1. LuBr2 [Fm-3m]: DFT (PBEsol) calculated band-gap energy 0.00 eV